DFT results

ScGa2PO7 (Cm, No. 8) / PW91 / average electron effective mass: 0.47 m₀
HfZr (P-6m2, No. 187), +3% biaxial strain in the (0001) plane / DFT (PBEsol) / (0001) out-of-plane strain: -2.207 %
ZrMoCS (P3m1, No. 156), P3m1 order with 50% unlike pairs / DFT (PBEsol) / cell volume per atom: 13.8 Å3/atom
Cu2WS2Se2 (Fmm2, No. 42), at 6 GPa / PBE+D3(BJ) / maximum distance from Se to its first-shell neighbors: 2.385 Å / volumetric change: -12.58 %
RuMn3Se8 (R-3, No. 148) / PET-OMat-S (machine-learned potential) / Hill-averaged shear modulus GH: 119.0 GPa / polycrystalline Young's modulus (Hill): 282.5 GPa / second-order elastic constant C11: 301.9 GPa / second-order elastic constant C12: 70.34 GPa / second-order elastic constant C13: 82.78 GPa / second-order elastic constant C33: 278.7 GPa
Cd3S2Te (P3m1) / Stillinger-Weber (force field) / lowest ω_opt(Γ) (< 0 if imaginary): 58.50 cm^-1
CoIrCl6, 2D slab, +1.5% biaxial strain in its plane / DFT (PBE) / avg. NN distance rNN: 2.296 Å / z_max − z_min of the atomic positions: 2.533 Å / shortest Ir–X distance (X in the first shell): 2.362 Å / maximum distance from Ir to its first-shell neighbors: 2.362 Å
Ti3Hf2W3Si8 (Pmm2, No. 25) / DFT (PBEsol) (remark: doubtful: it includes the strain energy of another functional's geometry) / ΔHf: -0.36 eV per atom